Simulation summary

HSE06 gives BaCa3Ir intermetallic in R-3m a DOS within ~0.4 eV of EF of 0.617 states/eV per atom.
BEEF-vdW predicts that lanthanum rhodium germanide (La5Rh2Ge) in Fmmm has a DOS within ~0.4 eV of EF of 0.972 states/eV per atom.
r²SCAN+SOC gives a (11-20)-oriented surface of ZrAuIn intermetallic in P6_3mc (d_slab = 6.9 Å) a DOS within ~0.2 eV of EF of 0.866 states/eV per atom.
r2SCAN gives Sc4BBrCl4(010) in C2/m (d_slab = 5.3 Å) a workfunction of 2.61 eV.